Simulation summary

trigonal C2 Ge2 Nb3 Ti1 (space group P3m1), neutral point defect Ti_i, 32-atom cell, chemical potentials of the pure elements; vdW-DF3-opt2 (remark: doubtful: it includes the strain energy of another functional's geometry); formation energy E_f 1.79 eV
rhombohedral SrTiO3 (strontium titanium oxide) (space group R-3c), neutral point defect Vac_Ti, 40-atom cell, chemical potentials of the pure elements; r2SCAN meta-GGA; formation energy E_f 16.24 eV
monoclinic Ag3 Au1 (space group C2/m), neutral point defect Vac_Au, 36-site supercell, μ_Ag at the Ag-rich limit; r2SCAN meta-GGA; formation energy E_f 0.79 eV
orthorhombic Au1 Rh2 Sc5 (space group Fmmm), neutral point defect Vac_Sc (9-fold site), 32-atom cell, chemical potentials of the pure elements; DFT (PBEsol); formation energy E_f 2.26 eV
filled skutterudite CaFe4Sb12, neutral point defect Vac_Sb, 34-atom cell, chemical potentials of the pure elements; MACE-MPA-0 (machine-learned potential); formation energy E_f 2.25 eV
tetragonal Al3 Hf1 Ir4 (space group P4/mmm), neutral point defect Vac_Ir, 32-atom cell, chemical potentials of the pure elements; DFT (PBEsol); formation energy E_f 2.00 eV
Sr2AlBiO6 (space group I4/m), neutral O vacancy (6-fold site), 30-atom cell, from the pure elements; DFT (PBEsol); formation energy E_f 2.64 eV
monoclinic As1 Ga4 N3 (space group Pm), neutral point defect Ga_As, 32-atom cell, chemical potentials of the pure elements; rev-vdW-DF2 (remark: doubtful: it includes the strain energy of another functional's geometry); formation energy E_f 0.36 eV